Simulation summary

With PBEsol, we obtain for the band of the Si-Cl stretch of Cl bonded to Si (mixed with the motion of the slab's own bonds; 4 modes per cell) on Cl-saturated Si0.5Ge0.5(100)-(2×1) with one Cl per dimerized surface atom (1.2 nm² surface cell) (remark: one random arrangement of the alloy) a harmonic freq. (intensity-weighted avg.) of 557 cm⁻¹.
With ωB97X-D3(BJ), we obtain for gaseous WHCl2⁺ (triplet, cation of: dichlorohydridotungsten) a harm. freq. (mode 1/6, ascending) of 74 cm⁻¹, a harm. freq. (mode 2/6, ascending) of 92 cm⁻¹, a harm. freq. (mode 3/6, ascending) of 477 cm⁻¹, a harm. freq. (mode 4/6, ascending) of 482 cm⁻¹, a harm. freq. (mode 5/6, ascending) of 663 cm⁻¹ and a harm. freq. (mode 6/6, ascending) of 2125 cm⁻¹.
With r²SCAN+rVV10, we obtain for the band of the rock of SiH3 bonded to Ge (2 modes per cell) at the reacting site after the step Si2H6(g) → SiH3* + SiH3* (at the two atoms of one dimer (bare Si and bare Ge)) on otherwise H-passivated Si(001)-(2×1) surface (2.4 nm² surface cell) (remark: the product may have lower forms) a harmonic freq. (intensity-weighted avg.) of 505 cm⁻¹ and an ω_harm (D in place of H) of 378 cm⁻¹.
Calculations on the band of the Mo-Cl stretch of Cl bonded to Mo (mixed with the skeletal bend at Mo bonded to three Cl and two O; one mode per cell) at the reacting site after the step O-MoCl4* + H2O → O-MoCl3(OH)* + HCl (earlier: MoCl5 binds at O-H and loses Cl as HCl) on alpha-cristobalite SiO2 (101) surface carrying 4.9 × 10¹⁴ single silanols/cm² (1.6 nm² surface cell) with rev-vdW-DF2 (remark: such values missed their lab check in r2SCAN+rVV10; the product may have lower forms; less sure, as it couples to atoms that were held) yield a harm. freq. of 404 cm⁻¹.
Calculations on the N-Si pair (N_O–Si_In) in c-indium(III) oxide (charge 0, C1 symmetry, local vibrational mode: the highest of 7 found about its light atoms, shared by the defect's Si and N) with r²SCAN (remark: its lab check passed, but had no case like this; the structure may be metastable in r2SCAN) yield a harm. freq. of 878 cm⁻¹, a localised-mode wavenumber in the harmonic approximation for ¹⁵N rather than ¹⁴N on the defect's N site of 856 cm⁻¹ and a wavenumber ν̃ in the harmonic approximation (Si-30 replacing Si-28 on the defect's Si site) of 873 cm⁻¹.
With HSE06, we obtain for the H-H pair (H_i–H_i) in germanium (Ge) (at the measured lattice, charge 0, Cs symmetry, local vibrational mode: the 3rd highest of 4, mainly a rattling of the whole H2 molecule) (remark: the cell may be too small) a harmonic vibrational frequency (64-site supercell, single k-point) of 746 cm⁻¹.
With rev-vdW-DF2, we obtain for the band of the O-H stretch of hydrogen-bonded OH bonded to two Al (the 4th highest in wavenumber of 4 such; one mode per cell) at the reacting site before the step O-H* + O-MoF5* → (O)2MoF4* + HF (earlier: MoF6 binds at O-H and loses F as HF) on (0001)-oriented α-Al2O3 with a hydroxylated surface (15.3 bridging OH sites/nm²) (1.4 nm² surface cell) (remark: such values missed their lab check in r2SCAN+rVV10) a harm. freq. of 3439 cm⁻¹.
Calculations on gaseous TaFCl2⁻ (doublet, anion of: dichlorofluorotantalum) with ωB97X-D3(BJ) yield a harm. freq. (mode 1/6, ascending) of 40 cm⁻¹, a harm. freq. (mode 2/6, ascending) of 63 cm⁻¹, a harm. freq. (mode 3/6, ascending) of 116 cm⁻¹, a harm. freq. (mode 4/6, ascending) of 317 cm⁻¹, a harm. freq. (mode 5/6, ascending) of 336 cm⁻¹ and a harm. freq. (mode 6/6, ascending) of 632 cm⁻¹.
With r²SCAN+rVV10, we obtain for the band of the antisymmetric C-H stretch of CH3 bonded to N (4 modes per cell) at the reacting site after the step SiMe3(NMe2) → SiMe3* + NMe2* on bare AlN(10-10) (0.9 nm² surface cell) (remark: the product may have lower forms) a harmonic freq. (intensity-weighted avg.) of 2964 cm⁻¹, a Morse-corrected vibrational frequency of 2823 cm⁻¹ and an ω_harm (D in place of H) of 2193 cm⁻¹.
With RPBE at r²SCAN's lattice, we obtain for the vacancy-H pair (V_O–H_i) in monoclinic HZO (HfZrO4) (Pc, monoclinic) (polar orthorhombic phase, Hf and Zr in alternate (001) planes, charge -2, at a 3-fold site of O, C1 symmetry, local vibrational mode: the 2nd highest of 2) a harm. freq. of 1186 cm⁻¹.
Calculations on the band of the symmetric N-H stretch of NH2 bonded to Si (one mode per cell) at the reacting site after the step Mo(CO)6 → Mo(CO)5* + CO on β-Si3N4(0001) with surface densities of 6.0 nm⁻² for NH2 and 6.0 nm⁻² for NH (1.5 nm² surface cell) with rev-vdW-DF2 (remark: such values missed their lab check in r2SCAN+rVV10; the product may have lower forms) yield a harm. freq. of 3389 cm⁻¹.
With PBEsol, we obtain for the band of the rock of CH3 bonded to N (the 2nd highest in wavenumber of 3 such; one mode per cell) at the reacting site after the step O-H* + SiMe2(NMe2)2 → O-SiMe2(NMe2)* + HNMe2 on hydroxylated m-HfO2(-111) with 2.3 terminal and 2.3 bridging OH groups per nm² (1.3 nm² surface cell) (remark: such values missed their lab check in r2SCAN+rVV10; the product may have lower forms) a harm. freq. of 1134 cm⁻¹.